r²SCAN gives ordered Sr₀.₈₇₅Ca₀.₁₂₅ (space group P-6m2, no. 187) a Drude plasma energy ħΩ_p of 1.21 eV, a √⟨v_F²⟩ of 2.74 ×10⁵ m/s, a product of electrical resistivity ρ and carrier mean free path λ of 105 ×10⁻¹⁶ Ω m², a minimum plasma frequency of 0.95 eV, a largest principal value of ωp of 1.61 eV and a ρλ product along the best axis of 60.6 ×10⁻¹⁶ Ω m².

r²SCAN predicts that Co₂IrRh₉ (space group P4/mmm, no. 123) has a ⟨V_Bader⟩(Co) of 10.2 Å3, a ⟨V_Bader⟩(Rh) of 14.0 Å3 and a ⟨V_Bader⟩(Ir) of 15.1 Å3.

r2SCAN+rVV10 gives NH₄CdPO₄·H₂O (space group Pnma, no. 62) an average net Bader charge per N atom of -1.20 e, an average net Bader charge per H atom of 0.55 e, an average net Bader charge per Cd atom of 1.41 e, an average net Bader charge per P atom of 3.85 e and an average net Bader charge per O atom of -1.47 e.

r²SCAN predicts that NaLi2NpCl6 (space group R3) has a Np-projected spin moment magnitude from a calculation with spin-orbit coupling of 3.56 μB and a net spin moment with SOC of 3.88 μB per formula unit.

r²SCAN predicts that MgVNi6 (space group P4/mmm) has a PDOS(EF) of vanadium 3d orbitals per eV per atom of V of 0.29 and a PDOS(EF) of nickel 3d orbitals per eV per atom of Ni of 0.70.

r²SCAN predicts that TiRhIr6 (space group Fm-3m) has a bulk modulus K of 336 GPa.

r²SCAN gives La₂Rh₄Si₃Ti (space group P-4m2, no. 115) a ⟨V_Bader⟩(La) of 20.3 Å3, a ⟨V_Bader⟩(Ti) of 11.0 Å3, a ⟨V_Bader⟩(Rh) of 20.7 Å3 and a ⟨V_Bader⟩(Si) of 14.9 Å3.

r2SCAN+rVV10 gives HgSiTe₃ (space group C2/m, no. 12) an energy above the ground-state hull of 41 meV atom⁻¹, an E_coh per atom of 2.70 eV atom⁻¹, a mass per unit volume of 6.13 g cm⁻³ and a ΔHf (incl. SOC) of -0.086 eV atom⁻¹.

r²SCAN gives Co₅Ge₃Zn (space group P6₃/mcm, no. 193) a ⟨V_Bader⟩(Co) of 11.0 Å3, a ⟨V_Bader⟩(Zn) of 10.8 Å3 and a ⟨V_Bader⟩(Ge) of 13.4 Å3.

r²SCAN predicts that Ti6IrPt (space group Pm-3) has a DOS at the Fermi level of 0.74 per eV per atom.

r²SCAN gives Ir₂MnRh (space group P4/mmm, no. 123) a 450 nm reflectance of 70 %, a 550 nm reflectance of 68 %, a 633 nm reflectance of 71 % and a 650 nm reflectance of 72 %.

r2SCAN+rVV10 gives NiTa₂Te₆ (space group C2/m, no. 12) a Drude plasma energy ħΩ_p of 1.80 eV, a √⟨v_F²⟩ of 3.41 ×10⁵ m/s, a product of electrical resistivity ρ and carrier mean free path λ of 55.9 ×10⁻¹⁶ Ω m², a minimum plasma frequency of 0.57 eV, a largest principal value of ωp of 2.76 eV and a ρλ product along the best axis of 25.7 ×10⁻¹⁶ Ω m².

r²SCAN gives MnMo₆V₅ (space group Immm, no. 71) a (ρλ)_max (worst transport axis) of 9.67 ×10⁻¹⁶ Ω m² and a spin polarization P of the electric current of -20 %.

r²SCAN gives IrMnTi₂ (space group Fm-3m, no. 225) a Fermi-level density of states g(EF) in the presence of SOC of 0.15 per eV per atom and an atomization energy per atom with SOC of 5.41 eV atom⁻¹.

r²SCAN gives Al₄O₉Sr₃ (space group P-1, no. 2) a hole effective mass at 29° from the b axis of 8.3 mₑ, an effective mass of holes at 35° to the bc-plane normal of 11 mₑ and a hole effective mass at 39 degrees from the crystallographic c direction of 13 mₑ.

HSE06 gives C₁₁H₁₇NO₃ (space group P1, no. 1) a calculated bandgap of 5.77 eV.

HSE06 predicts that Na₂Nb₂SSe₃ (space group P3m1, no. 156) has a calculated bandgap of 1.00 eV.

r²SCAN gives LaPdSn₄ (space group Cmcm, no. 63) a Fermi-level density of states g(EF) in the presence of SOC of 0.47 per eV per atom.

r²SCAN gives Ir₂O₆Pb (space group P-31m, no. 162) a ħω_p (intraband, unscreened) of 2.05 eV, a minimum unscreened plasma energy over polarizations of 1.89 eV, a lowest plasmon energy of 10.39 eV, an absorptance averaged over the solar spectrum in the opaque limit of 62 %, a visible transmittance T_vis at a film thickness of 10 nm of 72 % and an energy width ΔE of the hyperbolic window of 0.20 eV.

r²SCAN predicts that Rb2ZrCl2F4 (space group C2/m) has a hole effective mass along b of 3.1 mₑ.

r²SCAN gives Cu₃GaGe₄La₂ (space group P-4m2, no. 115) a PDOS(EF) of lanthanum 5d orbitals per eV per atom of La of 0.22, a PDOS(EF) of lanthanum 4f orbitals per eV per atom of La of 0.079, a PDOS(EF) of copper 3d orbitals per eV per atom of Cu of 0.072, a PDOS(EF) of gallium 4s orbitals per eV per atom of Ga of 0.058, a PDOS(EF) of gallium 4p orbitals per eV per atom of Ga of 0.076 and a PDOS(EF) of germanium 4s orbitals per eV per atom of Ge of 0.025.

r²SCAN predicts that MgPdRh₂Sc₄ (space group R-3m, no. 166) has a DOS at the Fermi level of 0.62 per eV per atom.

r²SCAN gives Ir₂La₄Zn (space group Cm, no. 8) a C46 of 3.2 GPa.

r2SCAN+rVV10 gives C₁₇H₁₅NO₂S (space group P-1, no. 2) an energy above the ground-state hull of 208 meV atom⁻¹, an E_coh per atom of 5.08 eV atom⁻¹ and a mass per unit volume of 1.42 g cm⁻³.